DFT results

1. cubic ScNaRb2Br6 (Fm-3m): the RPA on the bulk modulus (on PBEsol's orbitals) B0 (RPA) 20 GPa
2. monoclinic WScMgNaO6 (P2_1): r2SCAN net magnetic moment μ 0.0 μB per atom
3. tetragonal PtPdFe2 (P4/mmm): r2SCAN E_form -0.2 eV/atom
4. Nb3SbS6 (Amm2): r²SCAN+rVV10 E_form -1.1 eV/atom
5. orthorhombic Al4Mn4WTaSi8 (Cmmm): r2SCAN volume 13 A^3/atom
6. PtGeO3 (C2/c): r2SCAN volume 11 A^3/atom
7. orthorhombic WTi2O6 (Pnnm): r²SCAN+U E_form -2.9 eV/atom
8. orthorhombic ZrLa2CaSe6 (Pnnm): r2SCAN density ρ 5.49 g/cc, signed distance to the hull of all other phases (positive above) 48 meV per atom, cohesive energy of the solid 5.16 eV/atom
9. orthorhombic Sc7Si3 (Pnma): r2SCAN E_form -0.6 eV/atom
10. KCo3O4 (P3121): r²SCAN+U density ρ 4.44 g/cc, signed distance to the hull of all other phases (positive above) 53 meV per atom
11. BeB2 (F-43m): derived from diffusion Monte Carlo on cohesion (with LDA's fixed nodes) and from the RPA on formation and cohesion (on r²SCAN's orbitals) amount by which the random phase approximation underestimates the cohesive energy 0.28 eV/atom
12. monoclinic AsTeF (P2): r²SCAN+rVV10 calculated bandgap energy 0.4 eV